DFT results

Q: What does TM give for NbRuIr2 (space group P4/mmm)?
A: The calculated band gap is 0.00 eV.

Q: What does PBEsol give for Ba2BeN2 (space group I4/mmm) (-1.5% uniaxial strain along [100])?
A: The calculated band gap is 0.64 eV.

Q: What does LDA give for ordered In1.5Ga0.5SSe2 (space group P1)?
A: The calculated band gap is 0.66 eV.

Q: What does DD-r2SCANH give for SiCN2 (space group Pmn21) (ε_biax = +1% in the (001) plane)?
A: The calculated band gap is 3.38 eV.